First-principles data

With r²SCAN+rVV10, we obtain for Ge1 Pd3 [I4/mcm, No. 140] a shear modulus G of 52 GPa and a Young's modulus (Y) of 142 GPa. With r²SCAN+rVV10, we obtain for Be4 Cs1 P3 [P4/mmm, No. 123] a shear modulus G of 47 GPa and a Young's modulus (Y) of 111 GPa. Calculations on Ca3Al2O6 [R-3] with r²SCAN+rVV10 yield a shear modulus G of 55 GPa and a Young's modulus (Y) of 143 GPa. In the lab, Ca3Al2O6 (Pa-3) shows a Young's modulus of 145 GPa. With r²SCAN+rVV10, we obtain for In1 Te1 Tl1 [P21/c, No. 14] a shear modulus G of 15 GPa and a Young's modulus (Y) of 37 GPa. With r²SCAN+rVV10, we obtain for Al2 As1 Cu1 Se2 [I-4m2, No. 119] a shear modulus G of 34 GPa and a Young's modulus (Y) of 89 GPa. Calculations on Mn3 Pt5 [Cmmm, No. 65] with DFT-r2SCAN yield a shear modulus G of 90 GPa and a Young's modulus (Y) of 236 GPa. Calculations on Al4 Sr3 Zn1 [P63mc, No. 186] with DFT-r2SCAN yield a shear modulus G of 27 GPa and a Young's modulus (Y) of 67 GPa. Calculations on As1 Mg2 N3 [Cmc21, No. 36] with DFT-r2SCAN yield a shear modulus G of 77 GPa and a Young's modulus (Y) of 196 GPa. With r²SCAN+rVV10, we obtain for S1 Se1 Sn2 [P21/m, No. 11] a shear modulus G of 20 GPa and a Young's modulus (Y) of 51 GPa. Calculations on Ag1 Al3 Ca3 Ge2 [P-62m, No. 189] with DFT-r2SCAN yield a shear modulus G of 52 GPa and a Young's modulus (Y) of 123 GPa. With r²SCAN+rVV10, we obtain for Ce1 Cu1 Rb1 Se3 [Cmcm, No. 63] a shear modulus G of 19 GPa and a Young's modulus (Y) of 48 GPa. Calculations on AuInSe2 [Cc] with DFT-r2SCAN yield a shear modulus G of 9 GPa and a Young's modulus (Y) of 24 GPa.